Simulation summary

Formula & System & Functional & Remark & Result \\
\hline
HF adsorbed on Si(100)-(2×1), with one H on each dimer atom & coverage 0.85 per nm², intact & r2SCAN+rVV10 & not checked against measurements & adsorption energy (negative if bound) -0.23 eV \\
C$_2$H$_2$ adsorbed on the Ni/Si termination of NiSi(111) & - & r2SCAN+rVV10//rev-vdW-DF2 & the same calculation in rev-vdW-DF2 missed its lab check & adsorption energy (negative if bound) -3.17 eV; formation energy (against CH4(g) and H2(g)) 1.74 eV \\
SiF$_4$ adsorption complex on OH-covered amorphous InGaZnO$_4$, with 6.9 OH groups/nm² & molecularly adsorbed at 0.86 per nm² & r2SCAN+rVV10 & not checked against measurements; one small patch, and a learned potential made the glass; the surface is metastable, as it has a lower form; a bond of the surface opens & adsorption energy (negative if bound) -1.44 eV \\
N$_2$ on chlorinated monoclinic HfO$_2$($\bar{1}$11) with 2.3 terminal and 6.9 bridging Cl per nm² & molecularly adsorbed at 0.76 per nm² & ωB97M-V//r2SCAN+rVV10 & not checked against measurements & adsorption energy (negative if bound) -0.14 eV \\
BCl3 adsorbed on bare Mo(110) & coverage 0.89 per nm², intact & r2SCAN+rVV10 & this method missed its lab check; at best metastable, as a reacted form is lower in r2SCAN+rVV10 & adsorption energy (negative if bound) -2.37 eV \\
TiCl$_4$ on H-covered Co(0001) (θ_H = 1 ML, fcc hollows) & molecularly adsorbed at 1.19 per nm² & rev-vdW-DF2 & not checked against measurements & adsorption energy (negative if bound) -0.41 eV \\
W(CO)$_6$ on AlN(0001) with 75% of top Al sites capped by NH$_2$ and 25% by NH$_3$ & molecularly adsorbed at 1.00 per nm² & ωB97M-V//r2SCAN+rVV10 & not checked against measurements; the slab has an unscreened polarization field & adsorption energy (negative if bound) -0.55 eV \\
Mo(NMe2)4 adsorbed on amorphous SiO2 with 4.1 Si-CH3 per nm² & coverage 0.69 per nm², intact & HSE06-D3//r2SCAN+rVV10 & not checked against measurements; one small patch, and a learned potential made the glass & adsorption energy (negative if bound) -0.81 eV \\
Pt(MeCp)Me3 adsorbed on bare θ-TaN(0001), ending in Ta & molecularly adsorbed at 1.12 per nm² & r2SCAN+rVV10 & this method missed its lab check; partly dissociated, with a bond stretched by over 18%; the surface is metastable, as it has a lower form; at best metastable, as a reacted form is lower in r2SCAN+rVV10 & adsorption energy (negative if bound) -3.32 eV \\
SiMe2(NMe2)2 adsorbed on bare Ru(0001) & molecularly adsorbed at 0.99 per nm² & vdW-DF2 & the same calculation in r2SCAN+rVV10 missed its lab check & adsorption energy (negative if bound) -0.90 eV \\
Al(hfac)I2 adsorbed on Al-terminated θ-CuAl2(001) & hfac: hexafluoroacetylacetonate & rev-vdW-DF2 & this method missed its lab check; an adsorbate has partly split; some starts fell apart, so it may be short-lived & adsorption energy (negative if bound) -3.00 eV; formation energy (against Al(s), HI(g), H2O(g), CH4(g), HF(g) and H2(g)) 3.11 eV \\
adsorbed SiCl$_4$ on bare Cu(100) & molecularly adsorbed at 0.99 per nm² & rev-vdW-DF2 & the same calculation in r2SCAN+rVV10 missed its lab check; at best metastable, as a reacted form is lower in r2SCAN+rVV10 & adsorption energy (negative if bound) -0.41 eV \\
Ge2H6 adsorbed on hydroxylated α-Al2O3(0001), with 15.3 bridging OH per nm² & coverage 0.73 per nm², intact & ωB97M-V//r2SCAN+rVV10 & not checked against measurements & adsorption energy (negative if bound) -0.44 eV \\
atomic Cl adsorbed on bare β-Si$_3$N$_4$(0001) & surface concentration 0.67E14 cm-2 & ωB97M-V//r2SCAN+rVV10 & not checked against measurements; the surface is metastable, as it has a lower form & adsorption energy (negative if bound) -2.92 eV; adsorption energy (against half a free Cl2 molecule) -1.67 eV \\
atomic fluorine adsorbed on the silicon-terminated (111) surface of C54-phase TiSi$_2$ precovered with 8.8 silicon atoms per square nanometer & 1.36 nm² surface supercell & RPBE//rev-vdW-DF2 & the same calculation in rev-vdW-DF2 missed its lab check on clean surfaces & adsorption energy (negative if bound) -4.64 eV; change in adsorption energy from the clean surface (positive if weaker) 0.03 eV \\
SiMe4 adsorbed on Ge(100)-(2×1), with one H on each dimer atom & molecularly adsorbed at 0.78 per nm² & HSE06-D3//r2SCAN+rVV10 & not checked against measurements & adsorption energy (negative if bound) -0.41 eV \\